When orthorhombic CuSrBaAs2 [No. 36] is calculated with PBEsol, the N(E) within ~0.2 eV of E_F is 0.615 states/eV per atom.
When tetragonal Ga2ZnCuLa [No. 119] is calculated with HSEsol, the N(E) within ~0.2 eV of E_F is 0.318 states/eV per atom.